First-principles data

amorphous In-Ga-Zn oxide (In:Ga:Zn = 1:3:2), O atom (bonded to 2 Ga and 1 Zn; 2.87 Å from the defect) at an O vacancy (charge 0; the missing O was bonded to 2 Ga and 1 Zn; nearest metals Ga at 1.7 Å, Ga at 1.7 Å, Zn at 2.8 Å, Ga at 3.2 Å and Ga at 3.3 Å)
functional: HSE06 on r2SCAN geometries
remark: such values missed their lab check; a learned potential made the glass
NQCC C_Q for ¹⁷O: 5.42 MHz

ZrCl4 adsorbed on fluorinated anatase TiO2(001), with 4.7 terminal F per nm², coverage 0.78 per nm², intact
functional: r2SCAN+rVV10
remark: the real surface's reconstruction is left out
net Bader charge of the adsorbate: 0.10 e
E_vac(after adsorption) − E_vac(before adsorption): 0.06 eV

amorphous In-Ga oxide (In:Ga = 1:2), In atom (bonded to 5 O; 3.19 Å from the defect) at an O vacancy holding one H (charge +1; as H on metal; the missing O was bonded to 1 In and 2 Ga; nearest metals Ga at 1.7 Å, In at 2.2 Å, Ga at 2.4 Å, In at 3.2 Å and Ga at 3.6 Å)
functional: HSE06 on r2SCAN geometries
remark: such values missed their lab check, which had only other elements; a learned potential made the glass
¹¹⁵In nuclear quadrupole coupling constant (C_Q): -317 MHz

cubic RhAl (rhodium aluminide) (Pm-3m, cubic), potassium diffusion via vacancies, substituting for Rh, as a complex with a vacant Rh site
functional: PBEsol on r2SCAN geometries
remark: the same calculation in r2SCAN missed its lab check; may not be converged with the cell's size; an upper bound
diffusion activation energy at constant vacancy concentration: 3.09 eV

reaction of aqueous HF with Si(SiH3)3-H (a cluster model of silicon) that breaks the Si-H bond, no-adduct direct mechanism, +1 explicit H2O, 1 M etchant
functional: ωB97M-V/C-PCM//B3LYP-D4
remark: this method missed its lab check
relative Gibbs energy of the pre-reactive complex (25 °C, separated reactants as zero): 29.7 kJ mol⁻¹
transition-state Gibbs energy with respect to the separated reactants at 25 °C (Si-F bond forming, Si-H bond breaking, 2 hydrogen transfers): 170.5 kJ mol⁻¹
free energy of the product complex with respect to the isolated reactants at 25 °C: -29.0 kJ mol⁻¹

N on O's site with added H near the interface of amorphous SiO2 on β-Ga2O3(-201), 3.1 Å into the β-Ga2O3 from interface 1
functional: r²SCAN
remark: one site in one model; shallow levels aren't counted; the passivant doesn't stay bonded at the defect
most stable charge state q with Fermi level at the valence-band maximum of β-Ga2O3: 2 e
most stable charge state q with Fermi level at the conduction-band minimum of β-Ga2O3: 0.00 e

isolated Co atom on TiN(111) precovered with 1 ML of NH at the next-layer N positions
functional: r2SCAN+rVV10
remark: this method missed its lab check on metal adatoms; the adatom is metastable, as it's lower once it enters or rearranges the surface; it has partly or wholly broken a bond of the surface; an idealized termination
E_ads (vs. isolated atom, negative = bound): -3.208 eV

a shorted capacitor of polar (Pca21) Hf0.5Zr0.5O2 (001) between O-ended RuO2(100) electrodes, 8 cation planes thick, ordered alloy, rutile RuO2 strained to fit the film, abrupt single-domain model, polarization counted from cubic fluorite, with 1/2 O added and 1/2 H added for each outermost cation at its top interface, polarized away from the top interface, planes counted from the interface that the polarization points away from
functional: r2SCAN+rVV10
remark: not checked against measurements; the film became distorted at an interface
DOS at the Fermi level in cation layer 7: 0.0026 per eV per cation
DOS at the Fermi level in cation layer 8: 0.051 per eV per cation